r2SCAN+rVV10 run on Sn2MoO7 [P21/c] finished: cell volume per atom = 12.0 Å^3/atom
r²SCAN run on tetragonal KCaNi4P4 [P4/mmm, tetragonal] finished: bulk modulus = 61 GPa